Computed values

1. ZrTi5N6 (C2/m), +1% uniaxial strain along [100]: DFT-LDA computed bandgap energy 0.00 eV
2. Pb3C2Ge (No. 156): rSCAN computed bandgap energy 0.00 eV